Calculated properties

Formula & System & Functional & Remark & Coating thickness t (highest atom of the surface before coating to highest atom of the monolayer, H ignored) [angstrom] \\
\hline
unfunctionalized AlN(10-10) & ordered monolayer of the sulfonic acid C8H18O3S (R-SO3H → RSO3* + H*, R = octyl, H* on a surface anion), 3.24 molecules per nm², 1 per cell & rev-vdW-DF2 & this kind of calculation missed its lab check & 9.2 \\
bare CoSi2(111), ending in a Si-Co-Si trilayer & ordered monolayer of the carboxylic acid C19H38O2 (R-COOH → RCOO* + ½ H2, R = octadecyl), 3.28 molecules per nm², 2 per cell & rev-vdW-DF2 & this kind of calculation missed its lab check & 15.6 \\
adsorbate-free wurtzite-structure ZnO(10-10) & ordered monolayer of the phosphonic acid C6H7O3P (R-PO(OH)2 → RPO3H* + H*, R = phenyl, H* on a surface anion), 3.98 molecules per nm², 2 per cell & rev-vdW-DF2 & this kind of calculation missed its lab check; protons moved, so the layer isn't quite the equation's product & 6.8 \\
clean Al(111) & ordered monolayer of the alkyne C14H26 (R-C≡CH → RCC* + ½ H2, R = dodecyl), 4.15 molecules per nm², 2 per cell & rev-vdW-DF2 & this kind of calculation missed its lab check & 13.8 \\
rutile SnO2, clean (110) surface & ordered monolayer of the amine C18H39N (R-NH2 → RNH2*, R = octadecyl), 4.66 molecules per nm², 2 per cell & rev-vdW-DF2 & this kind of calculation missed its lab check; sensitive to the slab's thickness; not every molecule is bonded to the surface & 19.2 \\
diamond(111), with one H on each top C atom & ordered monolayer of the alkyne C6H10 (C-H* + R-C≡CH → C-CH=CHR*, R = butyl), 4.56 molecules per nm², 1 per cell & rev-vdW-DF2 & this kind of calculation missed its lab check & 6.9 \\
bare Pt(111) & ordered monolayer of the phosphonic acid C12H27O3P (R-PO(OH)2 → RPO3* + H2, R = dodecyl), 4.28 molecules per nm², 2 per cell & rev-vdW-DF2 & this kind of calculation missed its lab check & 14.4 \\
clean Cu(100) & ordered monolayer of the alcohol C10H5F17O (R-OH → RO* + ½ H2, R = 1H,1H,2H,2H-perfluorodecyl), 2.63 molecules per nm², 1 per cell & rev-vdW-DF2 & this kind of calculation missed its lab check & 10.6 \\
bare ZrN(100) & ordered monolayer of the amine C12H27N (R-NH2 → RNH2*, R = dodecyl), 4.77 molecules per nm², 1 per cell & rev-vdW-DF2 & this kind of calculation missed its lab check & 15.9 \\
unfunctionalized GaN(10-10) & ordered monolayer of the phosphonic acid C2H7O3P (R-PO(OH)2 → RPO3H* + H*, R = ethyl, H* on a surface anion), 3.04 molecules per nm², 1 per cell & rev-vdW-DF2 & this kind of calculation missed its lab check; protons moved, so the layer isn't quite the equation's product & 4.2 \\
unfunctionalized RuO2(110) & ordered monolayer of the carboxylic acid C5H10O2 (R-COOH → RCOO* + H*, R = butyl, H* on a surface anion), 5.1 molecules per nm², 2 per cell & rev-vdW-DF2 & this kind of calculation missed its lab check; r2SCAN+rVV10's magnetism here may be an artefact; not every molecule is bonded to the surface; protons moved, so the layer isn't quite the equation's product; without spin, though the layer may be magnetic & 6.8 \\
clean Re(0001) & ordered monolayer of the thiol C10H5F17S (R-SH → RS* + ½ H2, R = 1H,1H,2H,2H-perfluorodecyl), 3.81 molecules per nm², 1 per cell & rev-vdW-DF2 & this kind of calculation missed its lab check & 14.8 \\
clean Rh(111) & ordered monolayer of the alkyne C10H18 (R-C≡CH → RCC* + ½ H2, R = octyl), 5.36 molecules per nm², 1 per cell & rev-vdW-DF2 & this kind of calculation missed its lab check & 12.0 \\
(001) face of bare monoclinic WO3 & ordered monolayer of C6H6O (R-OH → RO* + H*, R = phenyl, H* on a surface anion), 3.69 molecules per nm², 2 per cell & rev-vdW-DF2 & this kind of calculation missed its lab check; protons moved, so the layer isn't quite the equation's product & 3.2 \\
bare β-Mo2N-type tetragonal W2N(001) & ordered monolayer of the phosphonic acid C12H27O3P (R-PO(OH)2 → RPO3H* + ½ H2, R = dodecyl), 3.64 molecules per nm², 2 per cell & rev-vdW-DF2 & this kind of calculation missed its lab check & 12.7 \\
unfunctionalized TiN(100) & ordered monolayer of the sulfonic acid C10H5F17O3S (R-SO3H → RSO3* + ½ H2, R = 1H,1H,2H,2H-perfluorodecyl), 3.2 molecules per nm², 2 per cell & rev-vdW-DF2 & this kind of calculation missed its lab check & 14.1 \\